Calculated properties

Task: estimate the HSEsol result for SbFeO3 (space group Pm, no. 6) (remark: not the ground state).
Answer: hole effective mass mh* harmonically averaged over directions 0.696 m_e and largest single-site spin moment (m_max) 3.951 Bohr magnetons